Calculated properties

Formula  Symmetry  System  Functional  Remark  Result
SiO2(101) surface (α-cristobalite) bearing 4.9 OH/nm² as single silanols  -  reaction O-H* + O-HfCl3* → (O)2HfCl2* + HCl (later ligand exchange; following O-H* + HfCl4 → O-HfCl3* + HCl; the grafted Hf is bonded to one O and one OH of the surface), 1.63 nm² cell  r²SCAN+rVV10  -  zero-point correction to the activation barrier -0.15 eV; zero-point correction to the reaction energy (to the separated products) -0.16 eV
fluorinated (0001)-oriented alpha-phase Al2O3, fluorine areal density 15.3×10¹⁴ cm⁻²  -  ligand transfer F* + SiCl4 → Cl* + SiFCl3, which hands Cl to a top Al atom (originally bonded to 3 O and 3 F; already with 1 Cl in place of as many F), 1.37 nm² cell  rev-vdW-DF2//r²SCAN+rVV10  not checked against measurements; a surface atom is also pulled from its site  reaction energy (from the separated reactants to the adsorbed products, before desorption) 1.30 eV
GaN in the zinc blende structure with beryllium occupying 6.25% of the cation sites and compensating vacancies at 2.08% of the nitrogen sites  -  stress-free, one quasi-random Ga45Be3N47 cell  DFT (LDA)  not checked against measurements  energy relative to the wurtzite phase -5.4 meV per formula unit
HfCo2Si2  #139  r2SCAN structure  LAK  -  product ρλ of resistivity and mean free path (constant mean free path, along a) 17.5 ×10⁻¹⁶ Ω m²; product ρλ of resistivity and mean free path (constant mean free path, along c) 8.98 ×10⁻¹⁶ Ω m²; product ρλ of resistivity and mean free path (constant mean free path, from the conductivity's mean over directions) 13.3 ×10⁻¹⁶ Ω m²
interstitial hydrogen close to the interface of nitridated SiO2 on the polar faces of 4H-SiC  -  3.5 Å into the amorphous SiO2 from interface 1, the Si face, (0001), of 4H-SiC against nitrided SiO2, bonded to 1 O at charge +1, bonded to 1 Si at charge -1, Fermi level at the VBM of 4H-SiC, against H2 molecules  HISS  one site in one model; its depth differs with its charge; not checked against measurements  formation energy (charge +1) -1.02 eV
gaseous AlClBr2⁺  -  doublet, cation of: dibromochloroaluminium  ωB97X-D3(BJ)  -  Hirshfeld charge on the Al atom 0.65 e; Hirshfeld charge on the Cl atom -0.04 e; Hirshfeld charge on each Br atom 0.20 e; Hirshfeld spin population on the Al atom 0.01; Hirshfeld spin population on the Cl atom 0.00; Hirshfeld spin population on each Br atom 0.50
ScRh3Si7  #167  r2SCAN structure  DFT (r2SCAN)  -  mean Fermi velocity 3.95 ×10⁵ m/s
H_i in amorphous InGaZnO4 with a low mass density of 5.53 g/cm³  -  168-atom sample no. 6, Fermi level at the conduction band minimum, against ½H2  HISS  a learned potential made the glass; the activation energy is too high, to judge by measurements  lowest formation energy plus long-range migration barrier (charge +1) 0.89 eV
bare, unpassivated NiSi(010) (space group No. 62, Pnma setting, b shortest)  -  C atom (in C10H10Ru; bonded to H and 2 C, and to Si of the surface) of reacted RuCp2 (rearranged), coverage 0.89 per nm²  PBEsol ΔSCF on r²SCAN+rVV10 geometries  not checked against measurements; the thin slab distorts; the surface is metastable, as it has a lower form; other products may be lower  core-level C 1s binding-energy shift (relative to C bonded to H, 2 C and Ru in gaseous RuCp2, after adding the adsorbate-free surface's work function) -0.94 eV
product complex (PC) for the ligand exchange InF3(g) + AlH3(g) → InHF2(g) + AlH2F(g)  -  singlet  r²SCAN-D4//ωB97X-D3(BJ)  not checked against measurements  enthalpy at 298 K relative to the separated reactants -385.5 kJ/mol
(110)-oriented RuAl with a clean surface  -  etch step NF3(g) → F (on 1 Ru) + NF2 (on 1 Ru) (NF3 breaking its N-F bond), 1.00 nm² cell  r²SCAN+rVV10  r2SCAN+rVV10's magnetism here may be an artefact  zero-point correction to the adsorption energy before reaction -0.03 eV; zero-point correction to the reaction energy (from the separated reactants to the product) -0.03 eV
Ir  Fm-3m  A step (close-packed, with a square microfacet) on the (111) surface, unreconstructed, one layer high, from the vicinal (112) surface with terraces 6.3 Å wide, for the Ir atom with 9 neighbours within 3.25 Å  DFT (PBEsol)  -  outward displacement from the bulk site (normal to the vicinal surface) -0.09 Å; mean change in its bond lengths from the bulk -1.5 %; centre of its occupied d states (relative to the Fermi level) -3.36 eV
aqueous cleavage of the Si-O bond of Si(CH2Cl)(OH)2-OSiH3 (a cluster model of a low-k film or a silane's monolayer) by water (helped by H3PO4)  -  3 further explicit waters, etchant at 1 mol/L, an alternative to the lowest path found, associative path  ωB97M-V/SMD//B3LYP-D4  this method missed its lab check  Gibbs energy barrier at 25 °C (largest rise from the reactants or any minimum reached first) 93.8 kJ/mol
tetragonal (P42/nmc) Hf0.5Zr0.5O2 with La on 6.25% of the cation sites, compensating vacancies on 1.56% of the O sites and uncompensated vacancies on 1.56% of the O sites  -  stress-free, one quasi-random Hf15Zr15La2O62 cell  hybrid DFT (HSE06)  not checked against measurements; the tetragonal cell is distorted, and is tetragonal only on average  theoretical band gap (counting any defect levels) 2.17 eV
rock salt AlN with Zn on 6.25% of the cation sites and Mo on 2.08% of the cation sites  -  stress-free, one quasi-random Al44Zn3MoN48 cell  r²SCAN+rVV10  -  effective coordination number of Al 5.9; mean bond length of Al 2.023 Å; effective coordination number of Zn 5.9; mean bond length of Zn 2.116 Å; effective coordination number of Mo 5.7; mean bond length of Mo 2.006 Å
Na and Sc co-doped wurtzite ZnO (4.17% and 4.17% of cation sites, respectively)  -  stress-free, one quasi-random Zn44Na2Sc2O48 cell, uniform polarization reversal through the layered hexagonal structure  r²SCAN+rVV10  this method missed its lab check; real films switch at far lower fields  intrinsic coercive field from the path's steepest slope (forward) 13.2 MV/cm; intrinsic coercive field from the path's steepest slope (backward) 12.5 MV/cm
nickel  #225  Ni-site Mo impurity at the edge dislocation (b = 1/2⟨110⟩), Burgers vector 1/2⟨110⟩, line along ⟨112⟩, glide plane (111), one defect per 8.7 Å of line  RPBE  -  distance from Mo to its nearest atom (in the bulk) 2.53 Å; Löwdin charge of Mo (in the bulk) -0.12 e; Hirshfeld moment of Mo (in the bulk) 0.15 μB
Al(Me-amd)I2/Al3Sc(111) (Al/Sc termination)  -  Me-amd: N,N'-dimethylacetamidinate  rev-vdW-DF2  this method missed its lab check; an adsorbate has partly split; some starts fell apart, so it may be short-lived  adsorption energy (negative if bound) -2.06 eV; formation energy (against Al(s), CH4(g), NH3(g), HI(g) and H2(g)) -0.87 eV
gaseous HfI(NMe2)2  -  name: bis(dimethylamido)iodohafnium  ωB97M-V//ωB97X-D3(BJ)  not checked against measurements  vertical ionization energy 6.10 eV; adiabatic ionization energy 5.94 eV; adiabatic electron affinity 0.53 eV
gas-phase dissociative ionization e⁻ + GaCl(NEt2) → GaCl⁺ + NEt2 + 2 e⁻  -  -  B2GP-PLYP-D3(BJ)//ωB97X-D3(BJ)  not checked against measurements  thermochemical threshold energy at 0 K 10.76 eV
clean W(110) surface  -  C atom (bonded to 3 H and N; one of 2 alike) of intact adsorbed 1,3-dimethylimidazol-2-ylidene, coverage 0.88 per nm²  RPBE ΔSCF on r²SCAN+rVV10 geometries  not checked against measurements  core-level C 1s binding-energy shift (relative to C bonded to 3 H and N in gaseous IMe, after adding the adsorbate-free surface's work function) -0.92 eV
rutile (titania)  -  Cu-on-Ti substitution (Cu_Ti), charge 0, spin 3/2, about C1 symmetry, nucleus: O with 2 Ti at 1.87 to 1.98 Å and 1 Cu at 1.97 Å, 1.97 Å from the atom with the most spin, mean of 2 alike  hybrid DFT (HSE06)  a lower, rearranged state exists  principal ¹⁷O hyperfine value (smallest in size) -16.0 MHz; principal ¹⁷O hyperfine value (middle in size) -17.6 MHz; principal ¹⁷O hyperfine value (largest in size) -36.5 MHz; core-polarization part of the isotropic ¹⁷O hyperfine coupling 5.80 MHz
single O atom adsorbed on a suspended h-BN monolayer  -  -  rev-vdW-DF2  not checked against measurements  binding energy of the free neutral atom to the sheet (positive if bound) 1.96 eV
molybdenum  #229  unsupported (111) film with a thickness of 0.73 nm, made, 8 atomic layers, with 5.8 F atoms/nm² adsorbed in an ordered layer on the top face  DFT (r2SCAN)  this method missed its lab check on elements' work functions  work function (mean of the top and bottom faces) 4.32 eV
a-In–Ga–Zn–O with cation ratio In:Ga:Zn = 2:1:2  -  O atom (bonded to 1 Ga and 2 Zn; 3.28 Å from the defect) at interstitial H (charge -1; as a hydroxyl; nearest metals Ga at 2.5 Å, Ga at 2.6 Å, Zn at 2.7 Å, Zn at 2.7 Å and Zn at 3.0 Å)  DFT (r2SCAN)  such values missed their lab check; a learned potential made the glass; it may ionize in a larger cell; metals trap two of the electrons, and in HSE06 such forms are almost never as stable as charge +1; includes a lasting rearrangement of the glass  quadrupole coupling C_Q of ¹⁷O 4.54 MHz; field-gradient asymmetry η 0.58
freestanding (101)-oriented ZrO2 thin film 8 cation layers thick, cut from the ferroelectric orthorhombic Pca2_1 phase  -  polar axis c, with 1 × (Cl⁻ added on the positive face and H⁺ added on the negative face) per 37 Å² cell  r²SCAN+rVV10  not checked against measurements  effective coordination number in cation layer 1 (counted from the polarization's positive face) 5.1; effective coordination number in cation layer 2 (counted from the polarization's positive face) 6.7; effective coordination number in cation layer 3 (counted from the polarization's positive face) 6.8; effective coordination number in cation layer 4 (counted from the polarization's positive face) 6.8; effective coordination number in cation layer 5 (counted from the polarization's positive face) 6.7; effective coordination number in cation layer 6 (counted from the polarization's positive face) 6.7
*CH2CHCHCH + *O → *CH2CHCCH + *OH on Ru(10-15)  -  -  rev-vdW-DF2  this method missed its lab check  activation barrier from the separately adsorbed reactants 1.55 eV
perovskite SrHfO3 with 1 Al substituting for Hf and 1 H interstitial per 8 formula units  -  lowest arrangement found, stress-free, space group P1, pseudocubic axes a ≤ b ≤ c  PBEsol on r²SCAN+rVV10 geometries  this method missed its lab check  optical permittivity along a 4.39; optical permittivity along b 4.25; optical permittivity along c 4.39
gaseous LuBr3  -  name: lutetium tribromide  ωB97X-D3(BJ)  -  zero-point energy 0.055 eV
isolated neutral I–Hg atom pair  -  lowest electronic state found, relative to the separate atoms  scalar-relativistic Hartree-Fock  not checked against measurements  interaction energy (1.5 Å apart) 44.09 eV; interaction energy (1.6 Å apart) 29.43 eV; interaction energy (1.8 Å apart) 12.93 eV; interaction energy (2 Å apart) 5.297 eV; interaction energy (2.2 Å apart) 1.806 eV; interaction energy (2.4 Å apart) 0.308 eV
gaseous MgCpMe  -  -  PBE0-D3(BJ)  -  shortest Mg-C distance (centre to ligand) 2.077 Å; longest Mg-C distance (centre to ligand) 2.326 Å; intrinsic atomic orbital charge on the central Mg 1.55 e; Bader charge on the central Mg 1.62 e
polar orthorhombic (Pca21) Hf0.5Zr0.5O2 with Cr on 12.5% of the cation sites and compensating vacancies on 3.12% of the O sites  -  stress-free, one quasi-random Hf14Zr14Cr4O62 cell, single domain, axis 1 the long one and 3 along the polarization as counted from fluorite  DFT (LDA)  not checked against measurements  piezoelectric constant d33 -5.2 pm/V; piezoelectric constant d31 -0.3 pm/V; piezoelectric constant d32 -1.6 pm/V; piezoelectric constant d15 -0.3 pm/V; piezoelectric constant d24 7.4 pm/V; piezoelectric constant d33,f of a clamped film (along c) -5.87 pm/V